Computed values

- hydroxylated anatase TiO2(001), with 4.7 terminal OH per nm², Ti atom (in C6H16N2Ti; bonded to 2 N, and to 2 O of the surface) of the adsorbed product of the step O-H* + O-Ti(NEtMe)3* → (O)2Ti(NEtMe)2* + HNEtMe (earlier: Ti(NEtMe)4 binds at O-H and loses NEtMe as HNEtMe), coverage 0.78 per nm²: PBEsol ΔSCF on r²SCAN+rVV10 geometries (remark: its lab check passed, but had no case like this; the real surface's full reconstruction is left out; its calibration, in a metal, may not carry over; the product may have lower forms; less sure for a transition metal in a compound) E_B(Ti 2p3/2) (adsorbate-free surface E_vac = 0, calibrated to one experimental line) 461.52 eV
- bare C54-TiSi2(001), surface Ti atom (bonded to 8 Si, and to S of the adsorbate; 0.1 Å below the adsorbate-free surface's top heavy atom) beside reacted SOCl2 (split into S (on Si and Ti), O (on Si and Ti) and 2 × Cl (on Ti)), coverage 0.64 per nm²: RPBE ΔSCF on r²SCAN+rVV10 geometries (remark: its lab check passed, but had no case like this; the thin slab distorts; the surface is metastable, as it has a lower form; its calibration, in a metal, may not carry over; other products may be lower) Ti 2p3/2 core-level binding energy relative to E_F (calibrated against one experimental peak) 453.82 eV
- orthorhombic Hf0.5Zr0.5O2 between TiN(111) electrodes with 5.6 more O per nm², Ti atom (bonded to 3 N at 2.00 to 2.09 Å, 1 F at 2.12 Å and 1 O at 2.19 Å; bonded to the added F; in the electrode's outer plane that the polarization points away from) at interstitial F (2.1 Å into the orthorhombic Hf0.5Zr0.5O2 from the electrode's outer plane that the polarization points away from) in a stack: PBEsol ΔSCF on r²SCAN geometries (remark: atoms' shifts narrowly missed their lab check; one small model of the interface; the oxide has a head-to-head domain wall) Ti 2p3/2 BE (vs. E_F, calibrated to one measured line) 455.45 eV, Ti 2p core-electron binding energy (CEBE) minus its mean inside the electrode without the defect -0.15 eV, initial-state term of the Ti 2p XPS chemical shift, measured from the mean peak position within the electrode of the model without the defect 0.05 eV, Ti 2p final-state shift vs. the mean peak position in the electrode interior in the absence of the defect -0.20 eV
- clean TiN(100) surface, surface Ti atom (bonded to 5 N, and to F of the adsorbate; 0.1 Å below the adsorbate-free surface's top heavy atom; one of 4 alike) beside intact adsorbed TaF5, coverage 0.86 per nm²: r²SCAN ΔSCF on r²SCAN+rVV10 geometries (remark: its lab check passed, but had no case like this; its calibration, in a metal, may not carry over) Ti 2p3/2 core-level binding energy relative to E_F (calibrated against one experimental peak) 454.84 eV
- bare Ni(111), Ti atom (in C6H18N3Ti; bonded to 3 N, and to 2 Ni of the surface) of the adsorbed product of the step Ti(NMe2)4 → Ti(NMe2)3* + NMe2*, coverage 1.20 per nm²: RPBE ΔSCF on r²SCAN+rVV10 geometries (remark: its lab check passed, but had no case like this; its calibration, in a metal, may not carry over; the product may have lower forms; less sure for a transition metal in a compound) Ti 2p3/2 core-level binding energy relative to E_F (calibrated against one experimental peak) 454.84 eV